DFT results

ordered Cd0.75Zn0.25S0.5Se0.5 (R3m) / r2SCAN+D3(BJ)-ATM / E_form -0.81 eV atom⁻¹
Hf2ZrRh (P4/mmm), +1.6% uniaxial strain parallel to [110] / r2SCAN / volume per atom 19.8 Å3/atom